Computed values

According to HSE06-D3//r²SCAN+rVV10, HNMe2 adsorbed on GaN(0001), with H on three in four of the top Ga atoms (coverage 0.95 per nm², intact) (remark: not checked against measurements; the slab has an unscreened polarization field; a bond of the surface opens) has an adsorption energy, negative when adsorption is favourable of -1.87 eV.
According to r²SCAN ΔSCF on r²SCAN+rVV10 geometries, a surface Co atom (bonded to 9 Co, and to N of the adsorbate; 0.1 Å above the adsorbate-free surface's top heavy atom; one of 3 alike) beside the adsorbed product of the step NMe2* → NMe* + CH3* (earlier: NMe2 is adsorbed alone) on bare Co(0001) (coverage 1.19 per nm²) (remark: its lab check passed, but had no case like this; the product may have lower forms; about the mean of a spin-split line) has a XPS chemical shift of Co 2p3/2 from the substrate component of 0.02 eV, a Co 2p3/2 initial-state shift vs. the substrate line of 0.05 eV and a final-state (screening) contribution to the Co 2p3/2 binding energy shift from the substrate line of -0.03 eV.
At the HSE06 hybrid DFT level, Mg on Si's site next to P on Si's site in β-Si3N4 (P63/m) (in its lowest form at each charge) (remark: not checked against measurements) shows a (0/+) defect level above the top of the valence band of 0.09 eV, a pressure coefficient of ε(+1/0) − E$_{V}$ of -2 meV/GPa and a shift per unit pressure of the (+1/0) trap depth measured from the conduction band edge, E$_{C}$ − E$_{T}$ of 16 meV/GPa.
According to r²SCAN+rVV10, Zr(NEtMe)4 adsorbed on bare Si0.5Ge0.5(100), with buckled dimers (p(2×2)) (molecularly adsorbed at 0.41 per nm²) (remark: partly dissociated, with a bond stretched by over 18%; one random arrangement of the alloy) has a deformation energy of the surface of 0.87 eV, an E$_{def}$(adsorbate) of 3.09 eV, an interaction energy between the deformed adsorbate and the deformed surface of -7.87 eV and an E$_{ads}$,nl (nonlocal dispersion part of the adsorption energy) of -1.01 eV.
At the DFT (PBEsol) level, a perfect crystal of WC-type TaN (minimal cell that admits no slip, under tension along the (0001) plane normal at 0 K, no transverse strain or shear, positive stress means tension) shows a normal stress σ at a strain of 18% of 92.9 GPa, a normal stress σ at a strain of 21% of 100.1 GPa, a normal stress σ at a strain of 24% of 105.6 GPa, a normal stress σ at a strain of 27% of 109.7 GPa, a normal stress σ at a strain of 30% of 112.3 GPa and a normal stress σ at a strain of 33% of 112.9 GPa.
According to rev-vdW-DF2, BeCl$_{2}$ sublimation (framework structure, space group I41/acd, Z = 16 per primitive cell) (remark: this method missed its lab check on differences between like compounds; this functional's sublimation energies depend on the pseudopotentials) has a static-lattice sublimation energy of 133.5 kJ/mol and a molar sublimation enthalpy Δ_subH_m(298 K) of 130.4 kJ/mol.
At the rev-vdW-DF2 level, the band of the Mo-Cl stretch of Cl bonded to Mo (mixed with the Hf-O stretch of O bonded to Hf and Mo; one mode per cell) at the reacting site before the step O-H* + O-MoO2Cl* → (O)2MoO2* + HCl (earlier: MoO2Cl2 binds at O-H and loses Cl as HCl) on ($\bar{1}$11) facet of monoclinic HfO$_{2}$ hydroxylated to 2.3 terminal and 2.3 bridging OH sites per nm² (supercell cross-section 1.3 nm²) (remark: not checked against measurements; other bonds also changed, which the equation doesn't show) shows an absolute IR intensity A per cell (E-field perpendicular to the surface) of 0.9 km/mol.
According to LC-ωPBE-D3(BJ)/SMD//B3LYP-D4, the aqueous cleavage of the Sc-O bond of Sc(OH)F(H2O)-OSc(OH)2(H2O) (a cluster model of Sc2O3) by HF2⁻ (3 further explicit waters, etchant at 1 mol/L, a path on which the metal first binds the new group) (remark: this method missed its lab check; includes the metal's uptake of water; the metal may hold too few waters; forms with a further bridge, which can be much lower, were left out) has a G$_{rel}$ of the 4th TS (Sc–O bond-breaking step, 25 °C, separated reactants as reference) of -86.7 kJ/mol and a ΔG(separated reactants → product complex) at 25 °C of -115.0 kJ/mol.